Ti2Si (space group No. 194), (10-10) face, d_slab = 7.6 Å / DFT-PBEsol / work function φ: 4.12 eV
SrLa2Cu6 (space group No. 191), (10-10) face, d_slab = 12.8 Å / DFT-HSE06 / work function φ: 3.11 eV
ScTiIr (space group No. 189), (10-10) face, d_slab = 9.4 Å / DFT-HSE06 / work function φ: 3.28 eV
TiNbMoCo (space group Imm2), (100) surface, 9.6 Å film / DFT-PBEsol / work function φ: 4.07 eV
Mg4Pd3Au (space group No. 166), (11-20) face, d_slab = 4.5 Å / DFT-HSE06 / work function φ: 3.81 eV
TaAu (space group No. 123), (101) face, d_slab = 11.8 Å / HSE12s / work function φ: 4.70 eV
ZnMoF6, Nb-on-Mo substitution in a sheet, sublattice concentration 1/4 / DFT-PBEsol / work function φ: 5.62 eV
AgGa2AsSe2 (space group No. 119), (100) face, d_slab = 8.0 Å / WC / work function φ: 4.50 eV
Ti3Ru4Al (space group No. 139), (100) face, d_slab = 4.3 Å / DFT-HSE06 / work function φ: 4.50 eV
In3Se (space group R-3m), (10-10) surface, 5.7 Å film / DFT-PBEsol / work function φ: 4.01 eV
CrZrCN (space group No. 160), (11-20) face, d_slab = 4.7 Å / DFT-PBEsol (remark: not the ground state) / work function φ: 3.60 eV
Ni2InSn2 (space group No. 59), (100) face, d_slab = 6.6 Å / DFT-HSE06 / work function φ: 4.51 eV
W8Cr (space group No. 139), (100) face, d_slab = 9.4 Å / DFT-r2SCAN / work function φ: 4.25 eV
TaCo2B4 (space group No. 71), (001) face, d_slab = 12.4 Å / DFT-PBEsol / work function φ: 5.10 eV
GdCu, (110)-oriented film, with a thickness of about 12 Å / DFT-HSE06 / work function φ: 3.11 eV
LiEuO2 (space group Pnma), (100) surface, 11.3 Å film / DFT-PBEsol / work function φ: 4.30 eV
Ba2MgSn6 (space group No. 164), (10-10) face, d_slab = 18.0 Å / DFT-r2SCAN / work function φ: 2.85 eV
ScCoGe (space group No. 189), (10-10) face, d_slab = 16.5 Å / HSE12s / work function φ: 3.46 eV
Al8Si (space group I4/mmm), (101) surface, 10.8 Å film / r2SCAN+rVV10 / work function φ: 4.34 eV
AgInBi (space group Immm), (001) surface, 11.7 Å film / r2SCAN+SOC / work function φ: 4.27 eV
TaNi4P2 (space group P42/mnm), (001) surface, 3.5 Å film / GAM / work function φ: 4.57 eV
MgY4In3 (space group No. 139), (100) face, d_slab = 5.2 Å / DFT-r2SCAN / work function φ: 3.57 eV
Sn2Si7C (space group No. 160), (11-20) face, d_slab = 7.7 Å / DFT-HSE06 / work function φ: 4.54 eV
Ag5Sn (space group Cmmm), (100) surface, 6.3 Å film / WC / work function φ: 4.20 eV
CaScHf2N4 (space group No. 74), (110) face, d_slab = 9.1 Å / r2SCAN+D3(BJ)-ATM / work function φ: 1.98 eV
Ta3NbC (space group No. 12), (110) face, d_slab = 9.4 Å / HSE12s / work function φ: 3.45 eV
Ti2NbMoC4 (space group No. 166), (11-20) face, d_slab = 7.7 Å / DFT-HSE06 / work function φ: 3.88 eV
BaAgSb, (100)-oriented film, thickness t ≈ 7 Å (ordered-cell indices) / MS-B86bl / work function φ: 3.08 eV
NiCu5 (space group No. 38), (010) face, d_slab = 3.8 Å / vdW-DF2 / work function φ: 4.88 eV
TiNi2Cu (space group No. 59), (100) face, d_slab = 8.3 Å / AM05 / work function φ: 4.42 eV
Au5Cu4Ge (space group No. 123), (110) face, d_slab = 8.8 Å / DFT-HSE06 / work function φ: 4.84 eV
BaPdInSn2 (space group I4mm), (100) surface, 7.3 Å film / DFT-r2SCAN / work function φ: 3.68 eV